First-principles data

- hydroxylated hexagonal La<sub>2</sub>O<sub>3</sub>(0001) (10.0 OH/nm²), C atom (in C4H10AlO; bonded to 3 H and Al) of the adsorbed product of the step O-H* + AlMe2(OiPr) → O-AlMe(OiPr)* + CH4, adsorbed at an areal density of 0.83/nm²: r2SCAN+rVV10 (remark: one of several forms of this termination; the surface is metastable, as it has a lower form; the product may have lower forms) d(C–H) 1.10 Å, d(C–Al) 1.97 Å, height above the topmost non-hydrogen atom of the adsorbate-free surface 2.3 Å
- Co(CH3N(CH2)CH2CH2N(CH3)CH3) adsorbed on Al/Co-terminated CoAl(110) precovered with 4.4 AlCl per nm², surface cell area 0.91 nm²: rev-vdW-DF2 (remark: this method missed its lab check on clean surfaces) formation energy w.r.t. Co(s) + CH<sub>4</sub>(g) + NH<sub>3</sub>(g) + H<sub>2</sub>(g) 5.18 eV, E<sub>ads</sub> − E<sub>ads</sub>(clean surface), positive if weaker -0.04 eV
- clean germanium (100) surface with p(2×2) dimer buckling, band of the symmetric C-H stretch of CH3 bonded to C (4 modes per cell) at the reacting site after the step Hf(NEtMe)4 → Hf(NEtMe)3* + NEtMe*, cell area 1.3 nm²: rev-vdW-DF2 (remark: the product may have lower forms) harmonic band position averaged over modes with intensities as weights 2924 cm-1
- ZnO (space group P63mc) doped with 2.6×10²¹ cm⁻³ Mn (6.25% of the Zn sublattice), periodically repeated neutral dopants, lattice constants fixed at the undoped r2SCAN values, no SOC: r2SCAN (remark: not checked against measurements) electron–dopant coupling strength (RMS matrix element × cell volume, Δk = 0.60 Å⁻¹, 1.05 eV from the CB edge) 23 eV Å³